At the rVV10 level, a (110) slab of TaNbRu2 (#123) (8.6 Å film) shows a theoretical band gap of 0.0 eV.
According to PBE, N substituting for O in layered LiTiO2 (R-3m) (1 in 14) has a density of states within about 0.4 eV of the Fermi level of 0.396 states/eV per atom.
At the PBEsol level, the (010) surface of Sn4GeS3Te2 (R3m) (8.3 Å film) shows an electron affinity of 3.8 eV.
According to PBE+rVV10L, WVS4 (#12) has a density of states within about 0.4 eV of the Fermi level of 0.446 states/eV per atom.
At the PBE0@PBE level, substitutional aluminum on the gallium site (Al_Ga) in chalcopyrite LiGaTe2 (1 in 10) shows a theoretical widest gap near the Fermi level of 3.117 eV and a theoretical gap between filled and empty levels of 3.117 eV. In experiments on undoped LiGaTe2 (chalcopyrite, I-42d), the band gap is 2.31 eV.
At the PBE+D3(BJ) level, Mg2CdCl6 (P-31m) shows a density of 2.975 g/cm³, a mean distance to the nearest neighbour of 2.529 Å, a lattice constant a of 6.406 Å, a lattice constant c of 5.870 Å, a mean distance from Mg to its 6 nearest neighbours of 2.515 Å and a mean distance from Cd to its 6 nearest neighbours of 2.637 Å.
At the HSE06 level, substitutional iron on the zinc site (Fe_Zn) in wurtzite ZnS (#186) (25% Fe) shows a theoretical widest gap near the Fermi level of 0.464 eV, a theoretical gap between filled and empty levels of 0.000 eV, a net spin moment of the cell of 4 μB and a largest spin moment on one atom of 3.576 μB. As measured, undoped ZnS (2H, P63mc) has a band gap of 3.91 eV (2 K, gap at Gamma).
According to PBE, a (010) slab of Ge2STe (#8) (4.0 Å film) has a surface energy of 0.2 J/m².
According to HSE06@PBE, Ge2SbAlS5 (#156) (remark: doubtful: the step to a band edge, which was taken from another method's bands, may not hold here) has a theoretical band gap of 0.7 eV.
At the LDA level, a (010) slab of Ge5Si3C2 (#8) (3.7 Å film) (remark: doubtful: it includes the strain energy of another functional's geometry) shows a surface energy of 0.9 J/m².
According to HSEsol, a (010) slab of Al3As2Sb (#44) (6.2 Å film) (remark: doubtful: the gap is so narrow that the bands may be crossed or inverted) has a theoretical smallest direct gap of 1.209 eV.
According to PBE, substitutional niobium on the rhenium site (Nb_Re) in ReMoO6 (#129) (1 in 4) has a lattice constant a of 5.285 Å, a lattice constant c of 8.375 Å, a mean distance from the doped site to its 6 nearest neighbours of 2.057 Å and a change in volume per atom of 6.416 %.